crystal	space group	system	method	V/N [Å³/atom]
Co4GeSi3	R3	+1% biaxial strain in the (0001) plane	PBEsol	11
ScAl₃N₄	No. 156	-	PBEsol	11
TaTiRu₂	No. 123	biaxially strained by +3% in the (100) plane	PBEsol	15
InAlN₂	No. 166	biaxially strained by +0.5% in the (0001) plane	optB88-vdW	11